First-principles data

Crystal, Symmetry, System, Theory, Result
TiNbNi₈Ga₂, P1̄, -, DFT-r2SCAN, average bond length from Nb to its 12 closest atoms 2.579 angstrom
HfNb4Mo, Amm2, -, DFT-r2SCAN, average bond length from Nb to its 12 closest atoms 3.001 angstrom
TiNbB4, Pmmm, 1 + 1 superlattice, DFT-r2SCAN, average bond length from Nb to its 12 closest atoms 2.420 angstrom
TiNb2CoIr2Al6, Cmmm, -, DFT-r2SCAN, average bond length from Nb to its 12 closest atoms 2.872 angstrom
TaNbAu₁₀, C2/m, -, DFT-r2SCAN, average bond length from Nb to its 12 closest atoms 2.910 angstrom; average bond length from Ta to its 12 closest atoms 2.901 angstrom